compound; symmetry; functional; remark; alloy formation enthalpy from the P213 parent compounds IrPS and RhPS [meV per atom]
IrRhP2S2; P21; DFT (LDA); doubtful: it includes the strain energy of another functional's geometry; -0.322
Ir3RhP4S4; R3; DFT (LDA); doubtful: it includes the strain energy of another functional's geometry; -0.125